Computed values

* wurtzite ZnO (P63mc), Sr on Zn's site, neutral, 1e20 defects/cm³: HSE06 (partly with r2SCAN force constants) + T-matrix and Boltzmann transport (remark: the same calculation in r2SCAN missed its lab check) mean phonon-defect scattering rate from the force-constant change alone (1.5 THz) 9.6 ns⁻¹, mean phonon-defect scattering rate from the force-constant change alone (2 THz) 70 ns⁻¹, mean phonon-defect scattering rate from the force-constant change alone (3 THz) 51 ns⁻¹, mean phonon-defect scattering rate from the force-constant change alone (4 THz) 30 ns⁻¹